Within RPBE, B2 ScCd is found to have an a of 3.587 angstrom. When ScCd (Pm-3m) is measured, a = 3.513 Å (CsCl type, 298 K).